Calculated properties

compound; space group; case; theory; remark; result
HBr adsorbed on OH-terminated amorphous InGaZnO4 (6.9 OH nm⁻²); -; coverage 0.86 per nm², reacted: split into Br (on Ga) and H (on O), 1 Br-H bond opened; ωB97M-V//r²SCAN+rVV10; "not checked against measurements; one small patch, and a learned potential made the glass; the surface is metastable, as it has a lower form; other products may be lower"; reactive adsorption energy E_ads vs. gas-phase adsorbate (more negative = stronger binding) -2.09 eV
inward diffusion of C at the Al-terminated RuAl(100) surface; -; 1.4 C atoms/nm², from its most stable site up to 2.15 Å deep to that 2.15 to 4.3 Å deep; RPBE + harmonic transition-state theory on rescaled rev-vdW-DF2 geometries and vibrations; not checked against measurements; "base-10 logarithm of the rate constant in s⁻¹ at 200 °C -1.0; base-10 logarithm of the rate constant in s⁻¹ at 300 °C 1.5; base-10 logarithm of the rate constant in s⁻¹ at 400 °C 3.2"
Na interstitial in a-TaC; -; initially placed in the largest voids and relaxed, averaged over sites; PBEsol on r²SCAN geometries; "the same calculation in r2SCAN missed its lab check; a learned potential made the glass; the glass settled further at some sites; single hops understate the barrier to diffusion"; "smallest single-jump activation barrier 2.21 eV; solution energy at the saddle point of the lowest-barrier hop, relative to bulk Na 2.73 eV"
clean Co(0001); -; "reaction HfCl4 → HfCl3* + Cl* at a full inhibitor layer of acetic acid (bound by AcOH → C2H3O2* + ½ H2; 6.8 per nm²), 1.47 nm² of surface per supercell"; r²SCAN+rVV10; "not checked against measurements; the inhibitors move aside, over an unknown barrier"; adsorbed-product state energy with respect to the isolated reactants -0.96 eV
gallium arsenide; F-43m; strained along the (110) plane normal, no lateral cell relaxation; r²SCAN; -; effective elastic modulus of the slowest sound wave at tensile strain ε = 21% 8.0 GPa
monoclinic zirconia; -; C incorporated on the O sublattice next to an O vacancy (CO–VO), charge -1, spin 1/2, on the O site with 4 Zr at a mean 2.21 Å and the O site with 3 Zr at a mean 2.09 Å, about C1 symmetry, nucleus: Zr with 6 O at 2.10 to 2.30 Å and 1 C at 2.19 Å, 6.19 Å from the atom with the most spin; HSE; "hardly checked against measurements for such a metal; much of the isotropic part may be the PAW potential's error; the isotropic part is numerically unsure by about 3 MHz; the orbital term is left out, and may be large; the isotropic part lacks core polarization"; "A(⁹¹Zr) principal value (smallest in magnitude) -11.8 MHz; ⁹¹Zr principal hyperfine coupling constant of intermediate magnitude -12.7 MHz; A(⁹¹Zr) principal value (largest in magnitude) -16.4 MHz"
elementary step SiF2(CH3)2* + * → SiF(CH3)2* + F* on Ru(0001); -; -; rev-vdW-DF2; not checked against measurements; reaction energy for separately adsorbed reactants and products 0.33 eV
the gas-phase ion-pair formation e⁻ + YCl3(NCMe) → YCl3⁻ + MeCN⁺ + e⁻; -; NCMe: acetonitrile; r²SCAN-D4//ωB97X-D3(BJ); not checked against measurements; Eth (thermochemical, 0 K) 11.44 eV
Cl-terminated Si(100)-(2×1) (one Cl per dimer atom) vs. a-SiO2 (4.1 OH/nm²); -; initial uptake of HfCl4 with no inhibitor, precursor supplied at 10 Pa; transition-state theory on optB88-vdW//r²SCAN+rVV10 (no better than guessing on published processes); "r2SCAN+rVV10 missed its lab check on sticking probabilities; first steps on ideal surfaces, not a film's selectivity; one patch of a glass that a learned potential made; the limits are for a further step that takes 1 s or no time; the slab has a lower form; this approach missed its lab check on selectivity; uptake on Cl-terminated Si is rough"; "lower limit on log10 of the uptake rate on Cl-terminated Si normalized to that on SiO2 at 150 °C -37.4; lower limit on log10 of the uptake rate on Cl-terminated Si normalized to that on SiO2 at 250 °C -33.4; lower limit on log10 of the uptake rate on Cl-terminated Si normalized to that on SiO2 at 350 °C -30.5; log10 uptake rate ratio (Cl-terminated Si/SiO2, 150 °C, upper bound) -27.4; log10 uptake rate ratio (Cl-terminated Si/SiO2, 250 °C, upper bound) -23.1; log10 uptake rate ratio (Cl-terminated Si/SiO2, 350 °C, upper bound) -20.1"
monoclinic hafnium oxide; -; Pd incorporated on the Hf sublattice (PdHf), net spin moment: 2 μB for charge +2, 1 μB for charge +1; HISS; such values missed their lab check; "reorganisation energy λ for q = +2, starting at the q = +1 equilibrium geometry 1.14 eV; Huang–Rhys factor for lattice relaxation after the charge-state change +1 → +2, evaluated in charge state +2 39; 1D effective phonon energy ħΩ, charge +2, +2/+1 CCD 24 meV; reorganisation energy λ for q = +1, starting at the q = +2 equilibrium geometry 1.09 eV; Huang–Rhys factor for lattice relaxation after the charge-state change +2 → +1, evaluated in charge state +1 35; 1D effective phonon energy ħΩ, charge +1, +2/+1 CCD 25 meV"
beta-SiC; -; manganese atom occupying a carbon lattice site, charge +2, 3 unpaired electrons, Mn relaxed off the site, like an interstitial beside a vacancy; GGA-PBEsol; from a small supercell, whose images affect the defect strongly; "manganese–carbon separation (3 closest C atoms neighbouring Mn or its initial position) 2.03 Å; Mn–C stretching force constant for the 3 nearest C atoms among the neighbors of Mn and of its initial site 7.4 eV/Å²; manganese–silicon separation (3 closest Si atoms neighbouring Mn or its initial position) 2.21 Å; Mn–Si stretching force constant for the 3 nearest Si atoms among the neighbors of Mn and of its initial site 11.2 eV/Å²; distance r(Mn–Si) to the 4th–6th closest Si (counting the neighbours of Mn and those of its starting position) 2.47 Å; Mn–Si stretching force constant for the 4th to 6th nearest Si among the neighbors of Mn and of its initial site 4.4 eV/Å²"
Ta(110) with 3.3×10¹⁴ F/cm² on its terrace; -; etch step *TaOF2 + *F → TaOF3(g) (the Ta is an adatom, and takes F from the terrace), periodic surface cell, 1.23 nm² in area; r²SCAN+rVV10; not checked against measurements; "E_act 0.85 eV; Ea,rev (from the adsorbed products) 0.22 eV; maximum energy climb along the path through desorption, from any state to a later one 4.03 eV"